DFT results

crystal	case	theory	remark	quadrupole coupling constant C_Q of ¹¹⁵In [MHz]	asymmetry parameter of the nuclear quadrupole interaction
amorphous InGaZnO4 of low density (5.53 g/cm³)	In atom (bonded to 6 O at 2.08 to 2.36 Å), defect-free, quenched sample 8	r2SCAN	such values missed their lab check, which had only other elements; a learned potential made the glass	-155	0.56